Computed values

PBEsol gives RuRh3Al4 [No. 123] a lowest optical phonon frequency at Γ (imaginary shown as negative) of 97.48 cm⁻¹.
PBEsol gives Sc2InAlN4 [No. 156] (on the lattice of Sc2GaAlN4) a lowest optical phonon frequency at Γ (imaginary shown as negative) of 73.70 cm⁻¹.